Calculated properties

Task: estimate the r2SCAN result for Ba2Bi2O2Te3 (C2/m).
Answer: static k value 41.1

Task: estimate the PBEsol result for BCuOSe (Cc, #9) (at 6 GPa).
Answer: static k value 13.6

Task: estimate the r2SCAN result for BiO3Sc (Cc, #9) (-1.5% biaxial strain in the (100) plane).
Answer: static k value 38.7

Q: What does r2SCAN give for MgSe (P4_2/mnm, #136) (+1.6% biaxial strain in the (100) plane)?
A: The static k value is 6.7.